First-principles data

Task: estimate the a learned potential, on a structure that it relaxed and DFT didn't result for Rh2HfSi [#63] (partner: MgO(001)).
Answer: adhesion energy per unit area on MgO(001) from a machine-learned interatomic potential (geometry optimized with the same potential, not DFT) 1.09 J m-2, wetting ratio W_ad/2γ with MgO(001) (ML potential at its own optimized geometry, not DFT-optimized) 0.21 and interface energy with MgO(001) (MLIP, on an MLIP-relaxed structure without DFT relaxation) 2.63 J m-2

Task: estimate the a learned potential, on a structure that it relaxed and DFT didn't result for Hf3Co2Zn3 [#189] (partner: MgO(001), face: (1 1 0)).
Answer: adhesion energy per unit area on MgO(001) from a machine-learned interatomic potential (geometry optimized with the same potential, not DFT) 0.97 J m-2